Task: estimate the one-shot HSE06 on r2SCAN+rVV10 orbitals and geometries result for a free-standing (101) film of 6 cation layers cut from tetragonal (P42/nmc) Hf0.5Zr0.5O2 (indexed on a 3.6 × 3.6 × 5.2 Å cell, Hf and Zr in alternate planes, 1×2 cell, bare) (remark: not checked against measurements; the k-mesh can miss a band edge).
Answer: depth of the bulk conduction band minimum below the higher of the two surface vacuum levels 2.25 eV and electron affinity measured from the bulk EC to the lower of the two surface vacuum levels 2.22 eV

Q: What does one-shot HSE06 on r2SCAN+rVV10 orbitals and geometries give for an isolated slab with 6 metal-atom layers built from bulk P42/nmc HfO2 in the (110) orientation (Miller indices referred to a 3.6 × 3.6 × 5.2 Å cell, 2 HCl adsorbed per 26 Å² surface cell on each side) (remark: not checked against measurements; it may have no barrier to the lower form; sensitive to the arrangement of H; only metastable; the k-mesh can miss a band edge)?
A: The depth of the bulk conduction band minimum below the mean vacuum level of the two faces is 3.27 eV.

Task: estimate the r2SCAN+rVV10 result for a free-standing (101) film of 8 cation layers cut from polar orthorhombic (Pca21) ZrO2 (polar axis c, 1×2 cell, with 3 × (OH⁻ added on the positive face and H⁺ added on the negative face) per 74 Å² cell) (remark: not checked against measurements; sensitive to the arrangement of H; the k-mesh can miss a band edge).
Answer: electron affinity from the bulk CBM at the positive polar surface 2.07 eV and electron affinity from the bulk CBM at the negative polar surface 1.15 eV

Task: estimate the one-shot HSE06 on r2SCAN+rVV10 orbitals and geometries result for a freestanding (100)-oriented film of rocksalt GaN (Fm-3m, 12 cation layers thick) (no adsorbates) (remark: not checked against measurements; the k-mesh can miss a band edge).
Answer: depth of the bulk conduction band minimum below the mean vacuum level of the two faces 3.55 eV